DFT results

Mn4Al3Zn (Im-3m); LDA (remark: doubtful: it includes the strain energy of another functional's geometry); mixing energy relative to MnAl and MnZn in the Pm-3m structure 4.595 meV atom⁻¹
ZnAlMn2 (P4/mmm); LDA (remark: doubtful: it includes the strain energy of another functional's geometry); mixing energy relative to MnAl and MnZn in the Pm-3m structure 5.750 meV atom⁻¹